{"formula": "Rb2Sr(O2)2", "sg": "I-42d", "xc": "r2SCAN", "static εr": 6.5}
{"formula": "Ba2CrSbO6", "sg": "Fm-3m", "xc": "r²SCAN+rVV10", "density [g/cm³]": 6.97, "signed distance to the hull of all other phases (positive above) [meV/atom]": -32, "atomization energy per atom [eV per atom]": 5.41}
{"formula": "Rb3CdAsBr2", "sg": "R3m", "xc": "r2SCAN", "net spin moment [Bohr magnetons per atom]": 0.00}
{"formula": "Sb2AsS2", "sg": "C2/m", "xc": "r²SCAN+D4", "enthalpy of formation [eV per atom]": -0.22}
{"formula": "Li12Al2Si3", "sg": "R-3m", "xc": "PBE", "enthalpy of formation [eV per atom]": -0.22}
{"formula": "BOF (boron oxyfluoride)", "sg": "Pca21", "xc": "evGW0", "calculated band gap Eg [eV]": 13.63}
{"formula": "TiSnO3", "sg": "R3m", "xc": "r²SCAN+rVV10", "mean atomic volume [Å3/atom]": 12.5}
{"formula": "CoAlCl5", "sg": "C2/c", "xc": "r²SCAN+U", "mean atomic volume [Å3/atom]": 25.5}